{"formula": "Ge", "sg": "P63/mmc", "case": "I1 stacking fault on (0001), repeated every 50 Å", "xc": "HSE06 on r2SCAN geometries", "theoretical bandgap of the fault-free crystal [eV]": 0.397}
{"formula": "amorphous HfO2", "case": "one He atom", "xc": "transition-state theory on PBE0-D3(BJ) on r2SCAN+rVV10 geometries", "remark": "not checked against measurements; a learned potential made the glass; uncertain by an order of magnitude or more; a real film may be far more permeable; in some cells the top is approximate, as no saddle converged", "log10 of the permeability coefficient in mol/(m·s·Pa) at infinite dilution and 25 °C, median over 5 simulation cells": -45.5, "log10 of the permeability coefficient in mol/(m·s·Pa) at infinite dilution and 200 °C, median over 5 simulation cells": -33.7, "log10 of the permeability coefficient in mol/(m·s·Pa) at infinite dilution and 400 °C, median over 5 simulation cells": -27.7}
{"formula": "gas-phase dissociative electron attachment e⁻ + Nb(vinyl)F4 → Nb(vinyl)F3 + F⁻", "xc": "ωB97M-V//ωB97X-D3(BJ)", "remark": "not checked against measurements", "thermochemical threshold Eth(0 K) [eV]": 1.93}
{"formula": "gaseous ZrF(OH)3", "case": "name: fluorotrihydroxozirconium", "xc": "ωB97M-V without VV10//ωB97X-D3(BJ)", "μ [D]": 3.05}
{"formula": "a free-standing (100) film of 5 cation layers cut from rock salt (Fm-3m) MgO", "case": "bare", "xc": "one-shot HSE06 on r2SCAN+rVV10 orbitals and geometries", "remark": "not checked against measurements; the k-mesh can miss a band edge", "bulk-referenced electron affinity (average of the two surfaces) [eV]": -0.36}
{"formula": "ZrO2:Ba (3.12 cat%) in the monoclinic P21/c phase with compensating V_O on 1.56% of sites", "case": "no applied stress, one SQS realization with cell contents Zr31BaO63", "xc": "r2SCAN+rVV10", "remark": "not checked against measurements", "BH [GPa]": 159, "shear modulus (Voigt–Reuss–Hill average) [GPa]": 89}
{"formula": "SiC", "sg": "P63mc", "case": "aluminum interstitial at the 90-degree Si-core basal-plane Shockley partial, 4H polytype, Burgers vector 1/3⟨1-100⟩, line along ⟨11-20⟩, glide plane (0001), core structure: glide set, with the double-period reconstruction, one defect per 12.3 Å of line", "xc": "r2SCAN meta-GGA", "shortest interatomic distance to Al at the core in charge state +1 [angstrom]": 1.93, "Löwdin charge on Al at the dislocation core in charge state +1 [e]": 0.84, "lowest-energy site to core center distance (q = +1) [angstrom]": 2.3, "excess Voronoi volume of its most stable site in the clean dislocation core, for charge state +1 [%]": 5.9}
{"formula": "polar orthorhombic (Pca21) ZrO2", "case": "(101) film at -3% biaxial strain, single domain, axis 1 the long one and 3 along the polarization as counted from fluorite", "xc": "DFT-LDA", "remark": "not checked against measurements", "effective thin-film piezoelectric coefficient d33,f (substrate-clamped, along the surface normal) [pm/V]": -6.61}